[Stillinger-Weber (force field)] Cd4SSeTe2 (P3m1), -1.5% biaxial strain in the (0001) plane: volume = 29 Å³ per atom
[r²SCAN] Mn2PdO4 (Pbam): largest spin moment on one atom = 4.440 μB